## trigonal ordered BaIn0.75Ga0.25Bi (P3m1)
DFT-PBEsol results
heat of formation: -0.6 eV/atom

## monoclinic ZnRh2Ca2 (C2/c)
DFT-PBEsol results
heat of formation: -0.4 eV/atom